At the LDA level, orthorhombic Zr$_{2}$SiGe (#47) shows a calculated electronic band gap of 0.00 eV. According to PBEsol, Ag2TaNbO6 (R3) (+3.6% biaxial strain in the (0001) plane, other dimensions held) has a calculated electronic band gap of 2.01 eV.